DFT results

Crystal; Symmetry; System; Theory; Remark; Surface formation energy [J m⁻²]
V2Pd5; C2/c, monoclinic; (100)-oriented surface, 12.1 Å film; PBEsol; -; 2.04
SrPtGe; P213; (001) surface, 6.6 Å film; PBEsol; -; 1.07
Ti5PtZn2; I4/mmm, tetragonal; (100)-oriented surface, 5.7 Å film; r2SCAN; doubtful: it includes the strain energy of another functional's geometry; 1.92
RhAg3Zn4; P4/mmm; (110) surface, 8.6 Å film; HSE06; doubtful: it includes the strain energy of another functional's geometry; 1.15